When NbRbH$_2$Cl$_8$ (P-1, no. 2) is calculated with r2SCAN+rVV10, the principal EFG component V$_{zz}$ at the Rb site is -2.90 ×10²¹ V/m², the Rb quadrupolar asymmetry parameter η$_Q$ is 0.47, the magnitude of e²qQ/h at the Rb site is 9.37 MHz, the highest NQR transition frequency for Rb is 4.86 MHz, the principal EFG component V$_{zz}$ at the Nb site is -1.32 ×10²¹ V/m² and the Nb quadrupolar asymmetry parameter η$_Q$ is 0.98.

When Zn$_4$PtLa (Pmma, no. 51) is calculated with DFT-r2SCAN, the mean Bader atomic volume of lanthanum is 22.9 Å³, the mean Bader atomic volume of platinum is 23.2 Å³ and the mean Bader atomic volume of zinc is 16.8 Å³.

We ran r2SCAN+rVV10 on LiAl2(OH)6Cl (P63/mcm) and found that its principal EFG component V$_{zz}$ at the H site is 4.02 ×10²¹ V/m², its H quadrupolar asymmetry parameter η$_Q$ is 0.05, its magnitude of e²qQ/h at the H site is 0.278 MHz, its highest NQR transition frequency for H is 0.212 MHz, its principal EFG component V$_{zz}$ at the Cl site is -0.61 ×10²¹ V/m² and its Cl quadrupolar asymmetry parameter η$_Q$ is 0.00.

When AuPtPdCo (P4mm, no. 99) is calculated with DFT-r2SCAN, the nearest-neighbour Co–Pt distance is 2.59 Å, the nearest-neighbour Co–Pd distance is 2.61 Å and the shortest Au–Au bond length is 2.79 Å.

We ran DFT-r2SCAN on V6WAl (Amm2) and found that its mean Bader atomic volume of vanadium is 12.5 Å³, its mean Bader atomic volume of tungsten is 21.5 Å³ and its mean Bader atomic volume of aluminum is 13.7 Å³.

We ran r2SCAN+U on Co$_4$Cu$_3$O$_{12}$ (Im-3, no. 204) and found that its mean Bader effective charge Q$_B$ of Cu is 1.38 e, its mean Bader effective charge Q$_B$ of Co is 1.64 e and its mean Bader effective charge Q$_B$ of O is -0.89 e.

We ran r2SCAN+rVV10 on Sn$_2$Se$_2$S (Cmc2$_1$, no. 36) and found that its E$_f$ is -0.4 eV per atom.

We ran DFT-HSE06 on AgRuBa$_2$N (P4/mmm, no. 123) and found that its calculated E$_{gap}$ is 0.0 eV.